First-principles data

MgRuO4 in I41/a by PBEsol+DMFT -> calculated energy band gap 0.00 eV
ScS2 in P21/c, lattice parameters set to YS2 values by DFT (PBEsol) -> electron effective mass 1.22 m_0
CaLa2PbO6 in R-3 by MACE-MPA-0 (machine-learned potential) -> average volume per atom 16.0 A^3/atom
Ti3MoCN in Amm2 by MACE-MPA-0 (machine-learned potential) -> average volume per atom 12.5 A^3/atom
CoPt2 in I4/mmm, lattice parameters set to CoCu2 values by DFT (PBEsol) (remark: doubtful) -> mean density of states in a window of roughly ±0.2 eV centred on E_F 0.948 states/eV per atom
ScIn5B2N8 in P3m1 by r2SCAN meta-GGA -> reciprocal of the direction-averaged inverse hole effective mass 0.348 m_0
CsMnOsO6 in P-31m by PET-OMat-S (machine-learned potential) -> average volume per atom 17.5 A^3/atom
Zr2Co2Ag in P4/mbm by r2SCAN+rVV10 -> calculated energy band gap 0.00 eV
Fe3Ir2PdNi6 in Pmm2, +2.4% biaxial strain in the (001) plane, other dimensions held by HSE06 hybrid DFT -> net spin moment 1.39 Bohr magnetons per atom
Rb2CuAuCl2Br4 in I4/mmm, at 1.5 GPa by HSE06 hybrid DFT -> calculated smallest valence-to-conduction band gap at the same k-point 0.984 eV
In5AlN3As3 in P3m1 by PET-OMAD-S (machine-learned potential) -> average volume per atom 20.4 A^3/atom
MgLi2SiS4 in I-42m by DFT-LDA (remark: without LO-TO splitting) -> highest optical phonon frequency at Γ 540 cm-1